Calculated properties

Ba3SrGe2O6 (P-3m1), on the lattice of Ba3SrSn2O6; LDA; calculated lowest direct bandgap: 2.391 eV
double perovskite Sr$_2$CoNbO$_6$ (Fm$\bar{3}$m); r2SCAN+SOC; calculated lowest direct bandgap: 1.466 eV
YTeF (P6$_3$/mmc), +2.4% uniaxial strain along [11-20]; HSE; calculated lowest direct bandgap: 1.746 eV; energy relative to the unstrained structure: 2.835 meV atom⁻¹; uniaxial stress (+ tensile, − compressive): 1.577 GPa
CuGaSi2O6 (R3), +2% biaxial strain in the (0001) plane; GGA-PBEsol; calculated lowest direct bandgap: 0.455 eV